Relaxed structures from a DFT study of an ordered monolayer of the amine C12H27N (R-NH2 → RNH2*, R = dodecyl) on bare GaN(10-10)

They can include metastable forms, forms that only their symmetry keeps from distorting, and reference structures, such as a clean host or a free molecule. Many lattices were held, and may come from another functional. Learned potentials proposed many of the starting structures, and made any amorphous part.

A slab (24 C, 24 Ga, 54 H and 26 N atoms), relaxed in rev-vdW-DF2 with the first 24 atoms held:
128
Lattice="8.3763 4.5474 0 -2.4687 4.5474 0 0 0 48" pbc="T T F"
N 0.464 2.475 1
N 3.256 3.991 1
N 6.048 5.507 1
Ga 1.319 0.9 1.248
Ga 4.111 2.416 1.248
Ga 6.903 3.932 1.248
Ga -1.228 2.262 1.797
Ga 1.564 3.777 1.797
Ga 4.356 5.293 1.797
N -2.155 3.97 1.881
N 0.637 5.486 1.881
N 3.429 7.002 1.881
N -0.935 1.723 3.729
N 1.857 3.239 3.729
N 4.649 4.754 3.729
Ga -0.011 0.02 3.779
Ga 2.781 1.536 3.779
Ga 5.573 3.052 3.779
Ga 0.163 3.03 4.622
Ga 2.955 4.546 4.622
N -0.769 4.747 4.649
Ga 5.747 6.062 4.622
N 2.023 6.263 4.649
N 4.815 7.778 4.649
Ga 1.387 0.76 6.513
Ga 4.194 2.278 6.524
N 0.458 2.475 6.487
Ga 6.976 3.789 6.52
N 3.256 3.995 6.501
N 6.055 5.513 6.493
Ga -1.233 2.284 7.43
Ga 1.542 3.786 7.397
N -2.168 3.997 7.434
Ga 4.361 5.323 7.408
N 0.616 5.503 7.434
N 3.416 7.029 7.45
N -0.919 1.73 9.277
N 1.861 3.216 9.286
Ga 8.307 4.521 9.304
N 4.68 4.752 9.303
Ga 0.364 6.076 9.305
Ga 3.139 7.575 9.384
Ga 2.891 4.687 9.918
N -0.774 4.723 10.148
Ga 0.178 3.015 10.239
Ga 5.724 6.17 10.154
N 2.013 6.27 10.232
N 4.806 7.804 10.271
H -0.966 5.026 11.112
H 6.302 4.428 11.85
H 2.462 2.062 12.003
N 6.217 5.452 12.011
N 0.38 2.464 12.078
H 7.199 5.787 12.179
H 2.159 4.521 12.55
C 1.7 2.406 12.726
H -0.222 3.064 12.65
H 4.285 5.969 12.717
H 5.815 7.946 12.897
C 5.311 5.866 13.115
C 2.174 3.73 13.329
H 1.686 1.646 13.54
H 3.228 3.618 13.652
C 5.769 7.195 13.711
H 5.286 5.089 13.901
H 6.794 7.072 14.107
H 0.278 4.326 14.206
H 1.842 6.283 14.338
C 1.333 4.193 14.517
H 3.846 7.856 14.463
H 7.95 5.234 14.651
C 4.877 7.709 14.838
C 1.826 5.503 15.123
H 1.328 3.402 15.293
C 7.875 4.463 15.444
H 2.877 5.383 15.452
H 4.8 6.943 15.634
H -1.933 4.3 15.798
H 2.399 1.553 15.972
H 3.964 3.525 16.111
H 5.993 5.163 16.258
C 0.981 5.982 16.3
H -0.725 2.514 16.442
C 7.031 4.992 16.603
C 3.948 2.747 16.899
H 0.967 5.202 17.086
C -0.796 1.73 17.221
H 2.531 7.174 17.223
H 6.96 4.214 17.387
H 0.241 1.556 17.567
H 2.059 3.362 17.753
H 3.636 5.326 17.899
H 5.699 6.962 18.048
C 3.11 3.234 18.078
H -1.038 4.321 18.237
C 6.74 6.795 18.389
C 3.618 4.542 18.682
H 3.09 2.453 18.862
C -1.093 3.532 19.012
H 4.669 4.413 19.003
H 6.676 6.01 19.168
H -0.051 3.364 19.346
H 1.73 5.154 19.538
H 3.307 7.115 19.724
C 2.78 5.02 19.865
H 5.406 8.743 19.861
H 1.114 1.568 20.053
C -1.926 4.033 20.192
C 3.284 6.318 20.493
H 2.757 4.228 20.638
C 1.083 0.769 20.82
H 4.333 6.186 20.821
H 6.4 7.79 20.965
H -0.336 5.157 21.133
H 3.862 2.374 21.339
H 5.48 4.333 21.576
H 7.596 5.952 21.708
C 2.436 6.779 21.678
H 0.858 3.346 21.901
C 0.269 1.249 22.021
C 5.419 3.52 22.319
H 2.401 5.973 22.435
C 0.818 2.532 22.644
H 3.962 7.926 22.735
H 0.241 0.447 22.783
H 1.842 2.381 23.024
H 4.764 3.861 23.137
H 0.195 2.878 23.485

A slab (24 C, 24 Ga, 54 H and 26 N atoms), relaxed in rev-vdW-DF2 with the first 24 atoms held:
128
Lattice="8.3763 4.5474 0 -2.4687 4.5474 0 0 0 48" pbc="T T F"
N 0.464 2.475 1
N 3.256 3.991 1
N 6.048 5.507 1
Ga 1.319 0.9 1.248
Ga 4.111 2.416 1.248
Ga 6.903 3.932 1.248
Ga -1.228 2.262 1.797
Ga 1.564 3.777 1.797
Ga 4.356 5.293 1.797
N -2.155 3.97 1.881
N 0.637 5.486 1.881
N 3.429 7.002 1.881
N -0.935 1.723 3.729
N 1.857 3.239 3.729
N 4.649 4.754 3.729
Ga -0.011 0.02 3.779
Ga 2.781 1.536 3.779
Ga 5.573 3.052 3.779
Ga 0.163 3.03 4.622
Ga 2.955 4.546 4.622
N -0.769 4.747 4.649
Ga 5.747 6.062 4.622
N 2.023 6.263 4.649
N 4.815 7.778 4.649
Ga 1.386 0.76 6.516
Ga 4.193 2.281 6.518
N 0.445 2.47 6.495
Ga 6.984 3.792 6.52
N 3.254 3.996 6.491
N 6.061 5.515 6.497
Ga 1.536 3.79 7.385
Ga 4.362 5.319 7.397
N 0.618 5.51 7.425
N 3.422 7.029 7.437
N -2.164 3.997 7.452
Ga 7.138 6.824 7.462
Ga 2.83 1.547 9.297
N 1.846 3.222 9.256
N 4.668 4.744 9.278
N 7.433 6.258 9.338
Ga 5.859 9.066 9.324
Ga 3.141 7.57 9.352
Ga 2.872 4.683 9.889
N -0.748 4.735 10.143
Ga 5.688 6.139 10.209
N 2.019 6.278 10.216
Ga 0.171 3.014 10.253
N 4.809 7.796 10.276
H -0.881 5.05 11.115
H 6.523 4.262 11.555
N 5.871 5.022 11.951
N 0.464 2.62 12.071
H 4.972 4.537 12.071
H 0.362 1.646 12.354
H 1.793 4.218 12.416
H 3.26 2.203 12.47
C 1.428 3.298 12.925
H 6.792 6.535 13.111
H 5.688 8.92 13.131
C 2.616 2.424 13.344
C 6.345 5.54 13.266
H 2.214 1.447 13.686
H 0.941 3.676 13.857
C 7.378 4.6 13.887
H 5.475 5.666 13.934
H 4.437 8.172 14.116
H 3.888 3.989 14.162
H 2.803 6.454 14.238
C 3.432 3.03 14.485
H 0.082 1.626 14.907
H -0.961 4.078 14.882
C 2.049 6.648 15.028
C -0.337 0.627 15.138
H 2.748 3.3 15.315
H 1.597 5.664 15.257
C -1.699 4.273 15.685
H 7.276 5.343 15.923
H 6.253 7.832 15.948
H 5.639 3.637 16.075
H 4.581 6.085 16.081
C 2.729 7.19 16.284
H 1.925 1.293 16.631
H 0.864 3.751 16.679
C -0.983 4.86 16.901
C 3.805 6.266 16.852
H 4.427 2.819 17.061
H 3.361 5.275 17.068
C 0.108 3.95 17.465
H 0.743 0.526 17.696
H -0.33 2.964 17.715
H 6.318 5.712 17.916
H 4.904 7.81 17.902
C 4.467 6.815 18.116
H 1.249 5.507 18.449
H 2.645 3.411 18.52
C 0.799 4.527 18.702
C 5.546 5.898 18.689
H 5.105 4.907 18.915
H 3.689 6.991 18.886
C 1.872 3.61 19.289
H 1.424 2.625 19.526
H 0.036 4.739 19.477
H 6.652 7.448 19.72
H -0.298 0.828 19.764
C 6.212 6.457 19.945
H 2.98 5.169 20.301
H 4.382 3.063 20.362
C 2.538 4.183 20.541
C 7.289 5.54 20.524
H 6.853 4.542 20.723
H 5.437 6.642 20.715
C 3.615 3.275 21.134
H 1.764 4.38 21.308
H 3.169 2.295 21.391
H -0.005 2.524 21.6
H -1.047 4.968 21.657
C -0.451 1.533 21.805
H 4.742 4.84 22.11
H 3.683 7.274 22.212
C 0.611 0.599 22.384
C 4.296 3.863 22.371
H 7.134 6.255 22.558
H 6.086 8.713 22.64
C 5.368 2.946 22.957
H 3.53 4.076 23.14
H 1.066 1.015 23.297
H 2.469 6.529 23.271
H 5.859 3.398 23.834

A slab (12 C, 16 Ga, 27 H and 17 N atoms), relaxed in rev-vdW-DF2 with the first 16 atoms held:
72
Lattice="5.5842 3.0316 0 -2.4687 4.5474 0 0 0 48" pbc="T T F"
N 0.464 2.475 1
N 3.256 3.991 1
Ga 1.319 0.9 1.248
Ga 4.111 2.416 1.248
Ga -1.228 2.262 1.797
Ga 1.564 3.777 1.797
N -2.155 3.97 1.881
N 0.637 5.486 1.881
N -0.935 1.723 3.729
N 1.857 3.239 3.729
Ga -0.011 0.02 3.779
Ga 2.781 1.536 3.779
Ga 0.163 3.03 4.622
Ga 2.955 4.546 4.622
N -0.769 4.747 4.649
N 2.023 6.263 4.649
Ga 1.395 0.761 6.513
Ga 4.187 2.277 6.52
N 0.465 2.476 6.488
N 3.253 3.997 6.503
Ga -1.224 2.289 7.412
Ga 1.541 3.791 7.413
N -2.162 4 7.436
N 0.617 5.509 7.435
Ga 2.82 1.531 9.322
N -0.908 1.722 9.289
N 1.842 3.216 9.293
Ga 3.091 7.563 9.321
Ga 2.887 4.672 9.925
N -0.756 4.729 10.172
N 2.02 6.266 10.206
Ga 0.168 3.018 10.302
H -0.955 5.139 11.108
N 0.53 2.281 12.012
H 4.501 3.983 12.172
H 3.484 6.286 12.372
H 1.087 2.91 12.601
C -0.593 1.741 12.784
C 3.931 5.778 13.247
H 2.405 4.267 13.486
H 1.181 6.418 13.535
H -0.201 1.199 13.669
H -1.164 3.537 13.848
C 2.824 5.117 14.065
C 1.689 6.063 14.453
H 1.484 2.164 14.882
H 0.259 4.512 14.92
H 2.113 6.963 14.938
H 3.256 4.662 14.977
C 0.673 5.421 15.395
C 1.997 1.802 15.794
H -1.923 4.804 16.22
H -0.678 2.461 16.281
H 2.41 2.705 16.283
H 1.192 5.068 16.308
C 0.982 1.141 16.723
C -0.142 2.075 17.17
H 4.006 3.553 17.609
H -0.965 5.295 17.616
H 0.293 2.964 17.665
H 2.822 5.802 17.712
C 4.449 4.433 18.115
C 3.328 5.356 18.591
H 1.882 3.784 18.9
H 4.992 4.032 18.992
H 0.648 6.014 19.025
H 3.762 6.207 19.151
C 2.289 4.646 19.461
C 1.146 5.56 19.898
H 2.787 4.218 20.351
H 0.383 5.012 20.474
H 1.515 6.385 20.528

A slab (12 C, 16 Ga, 27 H and 17 N atoms), relaxed in rev-vdW-DF2 with the first 16 atoms held:
72
Lattice="5.5842 3.0316 0 -2.4687 4.5474 0 0 0 48" pbc="T T F"
N 0.464 2.475 1
N 3.256 3.991 1
Ga 1.319 0.9 1.248
Ga 4.111 2.416 1.248
Ga -1.228 2.262 1.797
Ga 1.564 3.777 1.797
N -2.155 3.97 1.881
N 0.637 5.486 1.881
N -0.935 1.723 3.729
N 1.857 3.239 3.729
Ga -0.011 0.02 3.779
Ga 2.781 1.536 3.779
Ga 0.163 3.03 4.622
Ga 2.955 4.546 4.622
N -0.769 4.747 4.649
N 2.023 6.263 4.649
Ga 1.395 0.761 6.513
Ga 4.187 2.277 6.52
N 0.464 2.476 6.488
N 3.254 3.997 6.502
Ga -1.224 2.288 7.413
Ga 1.54 3.791 7.413
N -2.161 4 7.436
N 0.617 5.509 7.435
Ga 2.818 1.53 9.321
N -0.908 1.72 9.291
N 1.84 3.214 9.292
Ga 3.091 7.562 9.321
Ga 2.885 4.669 9.922
N -0.756 4.727 10.175
N 2.02 6.264 10.203
Ga 0.166 3.016 10.306
H -0.952 5.143 11.109
N 0.547 2.286 12.013
H 4.609 3.88 12.147
H 3.387 6.055 12.438
H 1.069 2.932 12.615
C -0.532 1.653 12.774
C 3.926 5.591 13.288
H -0.097 1.113 13.641
H 2.676 3.861 13.625
H 1.064 5.744 13.657
H -1.222 3.393 13.871
C 2.949 4.798 14.155
C 1.673 5.533 14.559
H 1.927 6.519 14.995
H 1.398 1.055 15.124
H 0.635 3.723 15.136
H 3.474 4.463 15.071
C 0.857 4.721 15.565
C -0.446 5.378 16.01
H 2.244 1.809 16.48
H -1.445 3.526 16.516
H 1.485 4.525 16.457
H 4.852 3.794 16.583
C -1.236 4.507 16.987
C -0.08 0.581 17.459
H 0.116 1.576 17.902
H -0.601 4.287 17.868
H 2.786 3.499 18.029
H 2.127 6.282 18.027
C 4.761 2.738 18.469
C 3.421 3.317 18.919
H 2.479 1.437 19.411
H 3.583 4.31 19.384
H 2.938 7.125 19.356
H 0.67 3.205 19.516
C 2.667 2.413 19.897
C 1.344 3.015 20.369
H 3.314 2.201 20.77
H 1.508 3.977 20.882
H 0.817 2.345 21.067

A slab (12 C, 16 Ga, 27 H and 17 N atoms), relaxed in rev-vdW-DF2 with the first 16 atoms held:
72
Lattice="5.5842 3.0316 0 -2.4687 4.5474 0 0 0 48" pbc="T T F"
N 0.464 2.475 1
N 3.256 3.991 1
Ga 1.319 0.9 1.248
Ga 4.111 2.416 1.248
Ga -1.228 2.262 1.797
Ga 1.564 3.777 1.797
N -2.155 3.97 1.881
N 0.637 5.486 1.881
N -0.935 1.723 3.729
N 1.857 3.239 3.729
Ga -0.011 0.02 3.779
Ga 2.781 1.536 3.779
Ga 0.163 3.03 4.622
Ga 2.955 4.546 4.622
N -0.769 4.747 4.649
N 2.023 6.263 4.649
Ga 1.396 0.761 6.514
Ga 4.186 2.275 6.52
N 0.466 2.476 6.488
N 3.25 3.994 6.503
Ga -1.225 2.287 7.406
Ga 1.54 3.788 7.421
N -2.162 3.998 7.431
N 0.617 5.508 7.44
N -0.909 1.718 9.272
N 1.84 3.21 9.311
Ga 0.357 6.075 9.329
Ga 3.092 7.561 9.313
Ga 2.892 4.67 9.932
N -0.755 4.723 10.174
N 2.028 6.267 10.209
Ga 0.157 3.007 10.305
H -0.978 5.128 11.107
H 4.243 4.07 11.921
N 0.404 2.205 12.013
C -0.778 1.645 12.672
H 0.938 2.778 12.675
H 3.667 6.52 12.677
H 1.897 4.916 12.824
H -0.464 0.889 13.419
C 3.853 5.664 13.351
C 2.511 5.034 13.74
H 2.676 4.018 14.15
H -0.277 5.388 14.124
H -1.235 3.04 14.251
H 4.136 2.362 14.4
C 1.734 5.866 14.76
C 0.328 5.351 15.052
H 0.379 4.283 15.344
H 0.048 1.215 15.567
H 2.312 5.912 15.704
H 2.06 2.662 15.891
C 2.095 1.588 16.161
C 0.682 1.097 16.467
H -1.761 4.557 16.678
H 3.581 4.566 16.972
H 2.706 1.535 17.083
H 0.05 2.916 17.455
C 0.029 1.824 17.641
C 4.175 4.413 17.895
H 4.153 3.322 18.085
H 1.493 4.864 18.315
H 0.635 1.662 18.555
H 3.539 6.237 18.872
C 3.499 5.144 19.055
C 2.046 4.717 19.262
H 2.012 3.63 19.462
H 4.072 4.972 19.986
H 1.353 6.558 20.206
C 1.344 5.47 20.39
H 0.292 5.156 20.493
H 1.842 5.294 21.357

A slab (24 C, 40 Ga, 54 H and 42 N atoms), relaxed in rev-vdW-DF2 with the first 40 atoms held:
160
Lattice="-2.1454 10.6106 0 -8.053 1.5158 0 0 0 48" pbc="T T F"
N -2.328 0.959 1
N -7.589 3.991 1
N -4.797 5.507 1
N -2.005 7.022 1
N -7.266 10.054 1
Ga -6.734 2.416 1.248
Ga -3.942 3.932 1.248
Ga -1.15 5.448 1.248
Ga -6.411 8.479 1.248
Ga -3.619 9.995 1.248
Ga -1.228 2.262 1.797
Ga -6.489 5.293 1.797
Ga -3.697 6.809 1.797
Ga -8.957 9.841 1.797
Ga -6.165 11.357 1.797
N -4.948 2.455 1.881
N -2.155 3.97 1.881
N -7.416 7.002 1.881
N -4.624 8.518 1.881
N -9.885 11.549 1.881
N -0.935 1.723 3.729
N -6.196 4.754 3.729
N -3.404 6.27 3.729
N -8.665 9.302 3.729
N -5.873 10.818 3.729
Ga -0.011 0.02 3.779
Ga -5.272 3.052 3.779
Ga -2.48 4.567 3.779
Ga -7.74 7.599 3.779
Ga -4.948 9.115 3.779
Ga -2.63 1.514 4.622
N -6.354 1.715 4.649
N -3.561 3.231 4.649
Ga -7.89 4.546 4.622
Ga -5.098 6.062 4.622
N -8.822 6.263 4.649
Ga -2.306 7.578 4.622
N -6.03 7.778 4.649
N -3.238 9.294 4.649
Ga -7.567 10.609 4.622
N -2.326 0.959 6.488
Ga -6.657 2.285 6.518
Ga -3.87 3.794 6.512
N -7.593 4 6.507
N -4.805 5.506 6.491
Ga -9.117 6.82 6.527
N -2.015 7.019 6.499
Ga -6.335 8.334 6.521
Ga -3.541 9.855 6.515
N -7.259 10.061 6.497
Ga -4.014 0.777 7.411
Ga -1.254 2.277 7.416
N -4.957 2.484 7.439
N -2.179 3.992 7.428
Ga -6.492 5.33 7.432
Ga -3.729 6.817 7.415
N -7.429 7.038 7.448
N -4.628 8.545 7.43
Ga -8.966 9.855 7.379
N -9.897 11.571 7.441
Ga -8.007 1.568 9.317
N -0.96 1.705 9.3
Ga -5.281 3.028 9.327
Ga -2.444 4.56 9.308
N -6.178 4.751 9.31
N -3.435 6.244 9.289
Ga -5.009 9.043 9.309
N -8.645 9.28 9.302
N -5.848 10.805 9.277
Ga -7.674 7.558 9.405
Ga -7.971 4.686 9.94
Ga -2.35 7.612 9.961
Ga -7.622 10.755 9.951
N -3.222 9.286 10.144
N -6.351 1.732 10.23
N -3.535 3.196 10.164
N -8.84 6.283 10.203
Ga -2.639 1.483 10.309
Ga -5.15 6.113 10.342
N -6.016 7.796 10.266
H -3.757 3.648 11.08
H -3.401 9.652 11.1
N -2.358 0.671 12.012
N -4.674 5.183 11.956
H -2.379 6.684 12.065
H -1.552 3.305 12.215
H -3.846 7.75 12.215
H -5.23 10.58 12.199
H -5.424 4.554 12.264
H -8.256 3.687 12.505
C -3.201 7.027 12.75
C -1.127 2.602 12.956
H -2.355 9.668 13.042
H -8.934 10.201 13.009
C -4.051 5.816 13.116
C -2.114 1.471 13.216
H -8.518 6.824 13.239
H -7.051 5.873 13.393
H -3.046 1.927 13.625
C -9.806 10.473 13.64
H -3.41 5.088 13.656
C -7.975 6.155 13.935
H -4.799 6.17 13.858
H -1.714 0.821 14.02
H -6.855 2.506 14.022
C -2.575 7.71 13.962
H -5.399 1.516 14.133
C -0.764 3.392 14.212
H -5.887 7.941 14.424
H -7.375 8.885 14.38
H -1.946 6.984 14.511
C -6.32 1.796 14.683
H -1.698 3.697 14.726
H -3.389 7.991 14.657
H -8.284 4.25 14.925
C -9.328 11.169 14.912
C -6.8 8.175 15.006
H -5.644 4.448 15.16
C -7.612 6.899 15.219
H -4.175 3.474 15.273
H -2.162 9.944 15.509
H -8.77 10.449 15.541
H -6.07 10.816 15.496
H -4.623 9.809 15.582
C -5.104 3.739 15.816
H -8.54 7.148 15.772
H -7.046 6.219 15.885
C -5.951 2.484 15.998
C -5.54 10.088 16.139
H -4.377 6.376 16.241
C -6.408 8.846 16.323
H -2.931 5.379 16.415
H -6.88 2.745 16.542
H -5.415 1.766 16.649
H -2.692 2.131 16.632
H -1.24 1.129 16.659
C -3.868 5.674 16.93
H -7.323 9.117 16.885
H -5.871 8.114 16.958
C -4.744 4.438 17.128
C -2.138 1.398 17.25
H -3.041 8.326 17.304
C -5.144 10.763 17.452
H -1.636 7.268 17.558
H -8.017 4.617 17.734
H -5.672 4.727 17.658
H -4.226 3.722 17.796
H -1.444 4.078 17.757
C -2.592 7.597 18
H -6.057 11.035 18.017
H -4.599 10.038 18.087
C -3.524 6.407 18.226
C -0.869 3.326 18.321
C -1.697 2.062 18.554
H -4.459 6.749 18.709
H -3.057 5.698 18.935
H -2.364 8.125 18.939
H -1.113 1.337 19.15
H -2.59 2.306 19.159
H -8.602 5.303 19.268

A slab (24 C, 40 Ga, 54 H and 42 N atoms), relaxed in rev-vdW-DF2 with the first 40 atoms held:
160
Lattice="-2.1454 10.6106 0 -8.053 1.5158 0 0 0 48" pbc="T T F"
N -2.328 0.959 1
N -7.589 3.991 1
N -4.797 5.507 1
N -2.005 7.022 1
N -7.266 10.054 1
Ga -6.734 2.416 1.248
Ga -3.942 3.932 1.248
Ga -1.15 5.448 1.248
Ga -6.411 8.479 1.248
Ga -3.619 9.995 1.248
Ga -1.228 2.262 1.797
Ga -6.489 5.293 1.797
Ga -3.697 6.809 1.797
Ga -8.957 9.841 1.797
Ga -6.165 11.357 1.797
N -4.948 2.455 1.881
N -2.155 3.97 1.881
N -7.416 7.002 1.881
N -4.624 8.518 1.881
N -9.885 11.549 1.881
N -0.935 1.723 3.729
N -6.196 4.754 3.729
N -3.404 6.27 3.729
N -8.665 9.302 3.729
N -5.873 10.818 3.729
Ga -0.011 0.02 3.779
Ga -5.272 3.052 3.779
Ga -2.48 4.567 3.779
Ga -7.74 7.599 3.779
Ga -4.948 9.115 3.779
Ga -2.63 1.514 4.622
N -6.354 1.715 4.649
N -3.561 3.231 4.649
Ga -7.89 4.546 4.622
Ga -5.098 6.062 4.622
N -8.822 6.263 4.649
Ga -2.306 7.578 4.622
N -6.03 7.778 4.649
N -3.238 9.294 4.649
Ga -7.567 10.609 4.622
N -2.332 0.959 6.49
Ga -6.651 2.275 6.529
Ga -3.867 3.784 6.527
N -7.605 3.985 6.498
N -4.796 5.509 6.492
Ga -9.123 6.815 6.524
N -2.001 7.02 6.489
Ga -6.334 8.345 6.519
Ga -3.544 9.859 6.514
N -7.264 10.065 6.505
Ga -4.019 0.789 7.424
Ga -1.264 2.274 7.424
N -2.169 3.998 7.434
Ga -6.504 5.307 7.377
Ga -3.698 6.83 7.394
N -7.423 7.028 7.438
N -4.629 8.544 7.437
Ga -8.976 9.856 7.4
N -9.906 11.57 7.439
N -4.965 2.489 7.455
Ga -8.021 1.555 9.318
N -0.961 1.706 9.301
N -6.19 4.725 9.293
N -3.394 6.249 9.272
Ga -4.969 9.089 9.315
N -8.671 9.28 9.296
N -5.844 10.816 9.301
Ga -5.212 3.019 9.416
Ga -2.486 4.494 9.354
Ga -7.714 7.575 9.353
Ga -7.983 4.679 9.937
Ga -5.179 6.199 9.929
Ga -7.634 10.757 9.913
N -6.365 1.725 10.226
N -8.83 6.293 10.222
Ga -2.327 7.579 10.164
N -6.027 7.798 10.234
N -3.216 9.265 10.172
Ga -2.674 1.573 10.34
N -3.553 3.249 10.272
H -3.454 9.719 11.087
H -1.329 5.902 11.636
N -2.232 0.585 11.944
N -2.045 6.62 11.959
H -7.895 3.437 12.114
H -2.886 6.046 12.122
H -1.233 3.072 12.209
H -5.153 10.586 12.227
H -9.19 10.715 12.226
H -7.832 9.588 12.503
C -0.656 2.312 12.771
H -7.723 6.381 12.974
C -8.759 10.002 12.955
C -1.59 1.162 13.123
H -6.3 5.354 13.122
C -1.694 7.357 13.205
H -6.023 2.099 13.303
H -4.534 1.177 13.42
H -2.628 7.778 13.617
H -1.005 0.386 13.664
C -7.201 5.697 13.671
H -2.325 1.55 13.86
C -5.457 1.427 13.977
C -8.096 4.5 13.996
H -9.351 8.161 13.951
H -6.382 8.364 14.002
H -4.957 7.346 14.208
C -8.418 10.769 14.233
H -3.384 3.218 14.49
H -4.884 4.145 14.457
H -7.522 3.76 14.587
H -0.864 3.324 14.656
C -5.895 7.663 14.707
H -9.359 11.045 14.748
C -6.791 6.449 14.934
H -7.873 10.107 14.934
C -4.298 3.438 15.075
H -5.215 10.328 15.151
C -5.095 2.15 15.275
H -3.759 9.346 15.323
H -7.708 6.779 15.463
H -6.287 5.751 15.631
H -3.565 6.067 15.555
H -2.115 5.06 15.657
H -6.022 2.38 15.838
C -4.703 9.625 15.835
H -4.516 1.465 15.925
C -5.565 8.381 16.016
C -3.035 5.345 16.206
H -1.838 1.66 16.254
C -3.904 4.104 16.393
H -0.401 0.66 16.459
H -6.51 8.662 16.522
H -5.059 7.674 16.702
H -2.333 8.002 16.671
H -8.932 8.516 16.729
C -1.345 0.96 16.956
H -3.365 3.372 17.026
H -4.817 4.376 16.96
C -4.374 10.34 17.145
H -8.571 5.125 17.333
C -1.784 7.277 17.304
C -2.647 6.034 17.514
H -7.174 4.067 17.62
H -5.316 10.639 17.646
H -3.877 9.631 17.836
H -7.67 10.508 17.794
H -9.153 11.482 17.782
C -8.138 4.399 18.041
H -3.564 6.313 18.068
H -2.107 5.316 18.161
C -1.022 1.696 18.256
C -8.585 10.739 18.364
C -9.413 9.478 18.603
H -1.964 2.039 18.722
H -0.568 0.988 18.974
H -7.926 4.932 18.982
H -2.261 8.213 19.194
H -8.836 8.762 19.218
H -8.279 11.215 19.31
